Calculated properties

r2SCAN+rVV10 run on Ce₃Au₃Bi₄ (I4̄3d, cubic) finished: V_zz(Bi) = -47.1 ×10²¹ V/m², electric field gradient asymmetry η at the bismuth nucleus = 0.00, unsigned quadrupole coupling constant (QCC) of Bi = 481 MHz, maximum bismuth nuclear quadrupole resonance (NQR) frequency = 80.1 MHz
r²SCAN run on Ca₃Mg₄In₄ (Immm, orthorhombic) finished: V_zz(Mg) = -0.62 ×10²¹ V/m², electric field gradient asymmetry η at the magnesium nucleus = 0.32, unsigned quadrupole coupling constant (QCC) of Mg = 2.97 MHz, maximum magnesium nuclear quadrupole resonance (NQR) frequency = 0.874 MHz
r²SCAN run on Li₃Ag₃ZnF₈ (R3̄m, rhombohedral) finished: V_zz(Li) = -0.058 ×10²¹ V/m², electric field gradient asymmetry η at the lithium nucleus = 0.86, unsigned quadrupole coupling constant (QCC) of Li = 0.056 MHz, maximum lithium nuclear quadrupole resonance (NQR) frequency = 0.031 MHz, V_zz(Ag) = -6.07 ×10²¹ V/m², electric field gradient asymmetry η at the silver nucleus = 0.65
r2SCAN+U run on CaCo₂F₆ (P3̄1m, trigonal) finished: V_zz(Ca) = -0.41 ×10²¹ V/m², electric field gradient asymmetry η at the calcium nucleus = 0.00, unsigned quadrupole coupling constant (QCC) of Ca = 0.406 MHz, maximum calcium nuclear quadrupole resonance (NQR) frequency = 0.087 MHz, V_zz(Co) = 9.69 ×10²¹ V/m², electric field gradient asymmetry η at the cobalt nucleus = 0.00